Simulation summary

Within r2SCAN+rVV10 shifted to the HSE06 gap, Rb3Ce3NpS8 (space group R-3m) is found to have an ordinary refractive index at 589 nm of 2.37 and a refractive index nc at 589 nm of 1.95.
Ba(OH)Cl (barium chloride hydroxide) (space group Pnma) was studied in r2SCAN shifted to the HSE06 gap, where its refractive index na at 589 nm equals 1.77, its refractive index along the b axis at 589 nm equals 1.78 and its refractive index nc at 589 nm equals 1.77.
Na2ZnSi2O6 (space group C2/c) was studied in r2SCAN shifted to the HSE06 gap, where its refractive index at 27° from [001] at a wavelength of 589 nm equals 1.55, its refractive index n at 29° from [100] (λ = 589 nm) equals 1.56 and its refractive index along the b axis at 589 nm equals 1.57.
Within r2SCAN shifted to the HSE06 gap, Ca2SnO2S2 (space group C2/m) is found to have a refractive index n at 21° from [100] (λ = 589 nm) of 2.14, a refractive index at 12° from [001] at a wavelength of 589 nm of 2.29 and a refractive index along the b axis at 589 nm of 2.36.
Ba2CuMgMn2F14 (space group P-1) was studied in r2SCAN+U shifted to the HSE06 gap, where its refractive index at 27° from [001] at a wavelength of 589 nm equals 1.55, its refractive index n at 8° from [100] (λ = 589 nm) equals 1.57 and its principal refractive index at 589 nm (37° from b) equals 1.59.
Na2CdPaSe4 (space group P2/m) was studied in r2SCAN+rVV10 shifted to the HSE06 gap, where its refractive index (589 nm, nearly ⊥ ab plane) equals 2.35, its refractive index n at 9° from [100] (λ = 589 nm) equals 2.53 and its refractive index along the b axis at 589 nm equals 2.55.
Within r2SCAN shifted to the HSE06 gap, Ba2Bi2O7 (space group Imma) is found to have a refractive index na at 589 nm of 2.47, a refractive index along the b axis at 589 nm of 2.51 and a refractive index nc at 589 nm of 2.40.
Within r2SCAN+rVV10 shifted to the HSE06 gap, AgTaS3 (space group P21/m) is found to have a refractive index at 15° from [001] at a wavelength of 589 nm of 3.26, a refractive index along the b axis at 589 nm of 3.47 and a refractive index n at 27° from [100] (λ = 589 nm) of 3.43.